## N2H4* + Br* → NH2NH* + HBr* on the N-terminated ε-TaN(10-11) surface
optB88-vdW//rev-vdW-DF2 results
remark: the same calculation in rev-vdW-DF2 missed its lab check
activation barrier from the separately adsorbed reactants: 1.89 eV

## AlN (aluminum nitride) (P6_3mc), wurtzite, uniaxial strain perpendicular to the (10-10) plane, in-plane lattice parameters fixed
DFT (r2SCAN) results
true tensile stress (at 18% tensile strain): 47.1 GPa
true tensile stress (at 19.5% tensile strain): 46.9 GPa
true tensile stress (at 21% tensile strain): 44.2 GPa

## clean W(110) surface, TaCl5 adsorbed on a full inhibitor layer of (dimethylamino)trimethylsilane (bound by SiMe3(NMe2) → SiC5H14N* + ½ H2; 2.0 per nm²), A = 1.48 nm², P = 10 Pa
transition-state theory on optB88-vdW//r2SCAN+rVV10 results
remark: not checked against measurements; it binds more strongly between the inhibitors; with estimated vibrations
log10 of the equilibrium fractional coverage by the intact molecule, ignoring reactions (400 °C): -8.6

## a free-standing (-111) film of 5 cation layers cut from monoclinic (P21/c) HfO2, with 1 × (3 O replaced by 2 N) on each face per 44 Å² cell
r2SCAN+rVV10 results
remark: not checked against measurements
mean bond length in cation layer 1 (counted from the surface, mean of both faces): 2.123 Å
mean bond length in cation layer 2 (counted from the surface, mean of both faces): 2.127 Å
mean bond length in cation layer 3 (counted from the surface, mean of both faces): 2.124 Å

## interstitial Ru in a-SiCN:H with 39 at.% H, defect charge +2, EF at mid-gap, mean over cells (lowest-energy site in each)
PBEsol on r2SCAN geometries results
remark: not checked against measurements; the glass is a bond-switching model; the glass settled further in some cells
solution energy (against bulk Ru): 4.34 eV
solution energy (against a free Ru atom): -3.43 eV

## Al segregated to the coincidence interface between Mo(110) and Ru(0001), areal solute density 1/1.05 nm⁻², commensurate 15:16 surface cells, θ = 24.7°, ε(Ru) = 3%, 0.9%
RPBE results
remark: the same calculation in r2SCAN missed its lab check; an idealized interface, with no sites tried inside the Ru
Rice-Wang change in the work of separation per solute atom (negative if embrittling) (solute on the Mo fracture surface): -0.50 eV

## gaseous ZrF3(OH), name: trifluoro(hydroxo)zirconium
binary-encounter-Bethe (BEB) theory on Hartree-Fock orbitals with an ωB97M-V threshold results
remark: not checked against measurements; Hartree-Fock's electronic state may differ from DFT's
total electron-impact ionization cross section at 200 eV: 7.27 Å²
total electron-impact ionization cross section at 500 eV: 4.80 Å²
total electron-impact ionization cross section at 1000 eV: 3.05 Å²

## EI fragmentation of gaseous Te(CF3) to Te⁺ (Te(CF3) + e⁻ → Te⁺ + CF3 + 2e⁻)
r2SCAN-D4//ωB97X-D3(BJ) results
remark: not checked against measurements
thermochemical threshold energy at 0 K: 11.09 eV

## gas-phase ion-pair formation e⁻ + AlMe2(OH) → AlMe(OH)⁺ + CH3⁻ + e⁻
B2GP-PLYP-D3(BJ)//ωB97X-D3(BJ) results
remark: not checked against measurements
thermochemical threshold energy at 0 K: 10.04 eV

## elementary step CH3N(CH3)CH2CN(CH3)CH3* + * → CH3N(CH2)CH2CN(CH3)CH3* + H* on Ni(111)
r2SCAN+rVV10//rev-vdW-DF2 results
remark: not checked against measurements
reaction energy (each species adsorbed separately): -0.05 eV

## amorphous InGaZnO4 of low density (4.75 g/cm³), O atom (neighbours Ga at 1.91 Å (which has 4 O), In at 2.05 Å (5 O), In at 2.25 Å (5 O), In at 2.65 Å (6 O)), defect-free, quenched sample 2, 1 eV broadening, energy scale calibrated to ZnO's measured peak
r2SCAN with a full core hole results
remark: such values missed their lab check; a learned potential made the glass
onset of the O K-edge absorption (where the cross-section reaches 0.25 Mb): 531.66 eV
centroid of the O K-edge absorption (over 528 to 548 eV): 538.15 eV
peak energy of the O K-edge absorption (1st of 2 peaks): 534.0 eV
peak energy of the O K-edge absorption (2nd of 2 peaks): 538.4 eV

## bare TiN(100) slab, (benzene)(1,3-cyclohexadiene)ruthenium adsorbed on a full inhibitor layer of butanethiol (bound by BuSH → C4H9S* + ½ H2; 5.6 per nm²), less one molecule per cell,, 1.78 nm² supercell
transition-state theory on rev-vdW-DF2//r2SCAN+rVV10 results
remark: not checked against measurements; the reference layer relaxed to a lower form; with estimated vibrations
log10 of the rate constant of molecular desorption in s⁻¹ (150 °C): 12.7

## interstitial oxygen in amorphous In2O3, at a site where it relaxes in charge state 0 to a peroxide ion, with O–In bonds of 2.12 and 2.20 Å on one O and 2.17 and 2.21 Å on the other
DFT (r2SCAN) results
remark: a learned potential made the glass; not checked against measurements, and a related check on crystals missed; one site in one model
transition level above valence band (0/-2): 0.87 eV

## amorphous In-Ga-Zn oxide (In:Ga:Zn = 3:2:1), O atom (neighbours Ga at 1.87 Å (which has 3 O), Zn at 1.91 Å (4 O), Zn at 1.98 Å (4 O), In at 2.44 Å (6 O); 3.86 Å from the defect) at an O vacancy (charge +1; the missing O was bonded to 1 In and 2 Ga; nearest metals In at 2.1 Å, Ga at 2.2 Å, Ga at 2.4 Å, Ga at 3.2 Å and In at 3.8 Å)
HSE06 on r2SCAN geometries results
remark: a learned potential made the glass; this form is never the stable one in HSE06
net s spin on the atom (in its PAW sphere): 0.005 electrons
net p spin on the atom (in its PAW sphere): 0.043 electrons

## otherwise H-covered Ge(001)-2×1, reaction C2H4(g) → C2H4* (addition to dangling bonds; one C atom bonds to each site) at the two atoms of one dimer (bare Ge and bare Ge), 2.56 nm² cell
transition-state theory on HSE06-D3(BJ)//r2SCAN+rVV10 with a ωB97M-V cluster correction results
remark: r2SCAN+rVV10 missed its lab check on barriers
log10 of the rate of crossing the barrier in s⁻¹ (from the gas at 1 Torr, per free site, 300 °C): 2.5
log10 of the rate of crossing the barrier in s⁻¹ (from the gas at 1 Torr, per free site, 400 °C): 2.5
log10 of the rate of crossing the barrier in s⁻¹ (from the gas at 1 Torr, per free site, 500 °C): 2.4
log10 of the rate constant of crossing the barrier in s⁻¹ (from the adsorbed state, 300 °C): 7.8
log10 of the rate constant of crossing the barrier in s⁻¹ (from the adsorbed state, 400 °C): 8.5
log10 of the rate constant of crossing the barrier in s⁻¹ (from the adsorbed state, 500 °C): 9.0

## Si(100)-(2×1), with one H on each dimer atom, reaction Si-H* + SiHCl3 → Si-SiHCl2* + HCl, 1.18 nm² cell
HSE06-D3(BJ)//r2SCAN+rVV10 results
remark: r2SCAN+rVV10 missed its lab check on barriers
activation barrier (from the adsorbed state): 1.91 eV
transition-state energy (relative to the separated reactants): 1.45 eV

## gas-phase reaction Hf(CH3O)(MeCp)2(CH3) + Si(NH2)4 → Hf(CH3O)(MeCp)2(NH2) + Si(CH3)(NH2)3, second reactant: a molecular model of an amino group; surface modeled: silicon nitride
PW6B95-D3(BJ)//ωB97X-D3(BJ) results
remark: not checked against measurements
reaction enthalpy at 298 K: -17.3 kJ/mol

## C (carbon) (Fd-3m), beryllium at a substitutional site (Be_C), lowest-energy structure taken separately for each charge
hybrid DFT (HSE06) results
relaxation volume (charge -1, Fermi level at the valence band top): 4.1 Å³
relaxation volume (charge -1, Fermi level at the conduction band bottom): 3.2 Å³
slope of the formation energy with tensile biaxial strain in the (001) plane (charge -1, Fermi level at the valence band top): -212 meV/%
slope of the formation energy with tensile strain under uniaxial stress along [110] (charge -1, Fermi level at the valence band top, minimum over orientations): -131 meV/%
slope of the formation energy with tensile strain under uniaxial stress along [110] (charge -1, Fermi level at the valence band top, maximum over orientations): -78 meV/%

## indium zinc oxide (amorphous, 1 In per 3 Zn), Zn atom (bonded to 4 O; 2.98 Å from the defect) at interstitial H (charge -1; as a hydroxyl; nearest metals Zn at 2.0 Å, Zn at 2.2 Å, Zn at 2.6 Å, In at 2.6 Å and Zn at 2.7 Å)
HSE06 on r2SCAN geometries results
remark: such values missed their lab check; a learned potential made the glass; it may ionize in a larger cell; metals trap two of the electrons, and in HSE06 such forms are almost never as stable as charge +1
quadrupole coupling C_Q of ⁶⁷Zn: 33.2 MHz

## amorphous indium gallium zinc oxide with an atomic ratio of In:Ga:Zn = 5:1:6, O atom (bonded to 1 In and 3 Zn; 3.76 Å from the defect) at an O vacancy (charge 0; the missing O was bonded to 2 In and 2 Zn; nearest metals In at 1.6 Å, Zn at 1.8 Å, Zn at 2.1 Å, In at 2.3 Å and Ga at 3.7 Å)
LAK on r2SCAN geometries results
remark: such values missed their lab check; a learned potential made the glass; the sign means little, as η is near 1
quadrupole coupling C_Q of ¹⁷O: 1.80 MHz

## ZnTe (zinc telluride), carbon at an interstitial site (C_i)
r2SCAN+rVV10 results
remark: this charge state isn't settled
distance from the C atom to its nearest neighbour, Zn (charge 0): 1.95 Å

## the reaction H2O* + Br* → HBr* + OH* on Mo/N-terminated β-Mo2N(001)
optB88-vdW//rev-vdW-DF2 results
remark: the same calculation in rev-vdW-DF2 missed its lab check; only an estimate, as no saddle converged; the top lies below the separated reactants or products
activation barrier from the separately adsorbed reactants: 1.36 eV

## gas-phase ligand-exchange reaction TaF5 + AlCl3 → TaClF4 + AlCl2F
collision-limit rate theory on ωB97M-V//ωB97X-D3(BJ) results
remark: not checked against measurements; no saddle was found, and the real rate may be far lower; the pair may be trapped as a complex
log10 of an upper bound on the rate constant in cm³ molecule⁻¹ s⁻¹ (100 °C, high-pressure limit): -10.1
log10 of an upper bound on the rate constant in cm³ molecule⁻¹ s⁻¹ (200 °C, high-pressure limit): -9.9
log10 of an upper bound on the rate constant in cm³ molecule⁻¹ s⁻¹ (300 °C, high-pressure limit): -9.8
log10 of an upper bound on the rate constant in cm³ molecule⁻¹ s⁻¹ (400 °C, high-pressure limit): -9.7

## amorphous indium gallium zinc oxide with an atomic ratio of In:Ga:Zn = 3:1:2, O atom (neighbours Ga at 1.82 Å (which has 4 O), Zn at 1.93 Å (4 O), Zn at 1.97 Å (4 O); 3.84 Å from the defect) at an O vacancy holding one H (charge -1; as H on metal; the missing O was bonded to 2 In and 1 Ga; nearest metals Ga at 1.8 Å, In at 2.2 Å, In at 2.4 Å, Ga at 3.4 Å and Zn at 3.5 Å)
LAK on r2SCAN geometries results
remark: such values missed their lab check; a learned potential made the glass; it may ionize in a larger cell; metals trap two of the electrons, and in HSE06 such forms are almost never as stable as charge +1
quadrupole coupling C_Q of ¹⁷O: 4.52 MHz
field-gradient asymmetry η: 0.64